First-principles data

Crystal  Space group  Method  Result
Ca-La-Au compound Ca2LaAu2  Pmmn, No. 59  DFT (r2SCAN)  imaginary part of the interband dielectric function at 0.5 eV 73; imaginary part of the interband dielectric function at 0.75 eV 44; imaginary part of the interband dielectric function at 1 eV 27; imaginary part of the interband dielectric function at 1.25 eV 23; imaginary part of the interband dielectric function at 1.5 eV 20; imaginary part of the interband dielectric function at 2 eV 12
lanthanum cobalt aluminum silicide (LaCoAl4Si2)  P4/mmm, No. 123  DFT (r2SCAN)  elastic modulus c11 202 GPa; elastic modulus c12 57.7 GPa; elastic modulus c13 56.7 GPa; elastic modulus c33 196 GPa; elastic modulus c44 74.5 GPa; elastic modulus c66 59.1 GPa